DFT results

rVV10 run on MoV₂S₆ [R-3], [11-20] axis strained uniaxially by +2.4% finished: mean transverse normal strain = -0.630 %
r2SCAN run on omega-phase columbium, [1-100] axis strained uniaxially by -1.5% finished: mean transverse normal strain = 0.461 %
PBEsol run on BiTeS [C2/m], [010] axis strained uniaxially by +3.6% finished: mean transverse normal strain = -1.120 %
r2SCAN run on chalcopyrite silver aluminum disulfide [I-42d], [001] axis strained uniaxially by -2% finished: mean transverse normal strain = 0.798 %
PBEsol run on RbNaS [P4/nmm], [001] axis strained uniaxially by -1% finished: mean transverse normal strain = 0.356 %
HSE06 run on Sr₂Mn₂OTe₂F₂ [I4/mmm], [110] axis strained uniaxially by -1.5% finished: mean transverse normal strain = 0.501 %
r2SCAN run on SrCO3 [R3m], +1% uniaxial strain along [1-100] finished: mean transverse normal strain = -0.347 %
HSE06 run on chalcopyrite CdGeP2 [I-42d], -1% uniaxial strain along [001] finished: mean transverse normal strain = 0.349 %
r2SCAN run on InScAl₃N₅ [R3m], [0001] axis strained uniaxially by +1.2% finished: mean transverse normal strain = -0.251 %
r2SCAN run on CaNi₄O₈ [R-3m], [0001] axis strained uniaxially by -0.5% finished: mean transverse normal strain = 0.060 %
r2SCAN run on CuPS₃ [P4₂/mnm], [001] axis strained uniaxially by +3.6% finished: mean transverse normal strain = -1.883 %
r2SCAN run on BeCN2 [I-4m2], -2% uniaxial strain along [001] finished: mean transverse normal strain = 0.797 %
r2SCAN run on Sr₂NbO₄ [I4/mmm], [110] axis strained uniaxially by -1% finished: mean transverse normal strain = 0.344 %
r2SCAN run on BaPdGe₃ [I4mm], [110] axis strained uniaxially by -1% finished: mean transverse normal strain = 0.297 %
r2SCAN run on In₅AlP₄Sb₂ [P3m1], [1-100] axis strained uniaxially by +0.75% finished: mean transverse normal strain = -0.239 %
r2SCAN+rVV10 run on 2H-WTe2 [P63/mmc], +1.6% uniaxial strain along [0001] finished: mean transverse normal strain = -0.094 %
r2SCAN run on Si₄C₃Ge [I-42m], [001] axis strained uniaxially by +1.6% finished: mean transverse normal strain = -0.377 %
r2SCAN run on HfZrN₂O [I4mm], [110] axis strained uniaxially by +1% finished: mean transverse normal strain = -0.207 %
r2SCAN run on LaMo₂Si₂C [P4/mmm], [110] axis strained uniaxially by +1.6% finished: mean transverse normal strain = -0.441 %
r2SCAN run on Ba₂Sb [I4/mmm], [110] axis strained uniaxially by -0.5% finished: mean transverse normal strain = 0.080 %
r2SCAN run on Ti₃C₂N [P-3m1], [1-100] axis strained uniaxially by +0.8% finished: mean transverse normal strain = -0.150 %
r2SCAN run on Zr₂CO [R-3m], [0001] axis strained uniaxially by +1% finished: mean transverse normal strain = -0.266 %
r2SCAN run on Sr₂Fe₂OS₂Cl₂ [I4/mmm], [001] axis strained uniaxially by +1% finished: mean transverse normal strain = -0.159 %
r2SCAN+rVV10 run on GeBi₂Te₄ [R-3m], [1-100] axis strained uniaxially by +1.5% finished: mean transverse normal strain = -0.448 %
HSE06+D3 run on CdI2-type silicon(IV) sulfide, [11-20] axis strained uniaxially by +1% finished: mean transverse normal strain = -0.176 %
HSE06 run on Sc₂AlN₃ [I4/mmm], [001] axis strained uniaxially by +0.75% finished: mean transverse normal strain = -0.194 %
r2SCAN+D3(BJ) run on 2H-tungsten(IV) sulfide, [1-100] axis strained uniaxially by -4.5% finished: mean transverse normal strain = 0.889 %
r2SCAN run on greenockite (cadmium(II) sulfide), [1-100] axis strained uniaxially by -1.5% finished: mean transverse normal strain = 0.551 %
r2SCAN run on indium gallium zinc oxide [R3m], [0001] axis strained uniaxially by -2% finished: mean transverse normal strain = 0.664 %
r2SCAN run on CaLa₂Ga₃ [P4/mmm], [001] axis strained uniaxially by -1.2% finished: mean transverse normal strain = 0.487 %
r2SCAN run on CaMg₂Sb₂ [P-3m1], [11-20] axis strained uniaxially by +1.5% finished: mean transverse normal strain = -0.365 %
HSE06 run on Fe₂BiSbO₈ [Immm], [100] axis strained uniaxially by +1.6% finished: mean transverse normal strain = -0.604 %